First-principles data

Within SevenNet-l3i5 (machine-learned potential), SrAuZn2Sn (space group I4mm) is found to have a polycrystalline shear modulus in the Voigt-Reuss-Hill approximation of 6.47 GPa, an aggregate Young's modulus Y (VRH) of 18.66 GPa, a C11 of 67.28 GPa, a C12 of 37.26 GPa, a C13 of 51.51 GPa and a C33 of 70.47 GPa.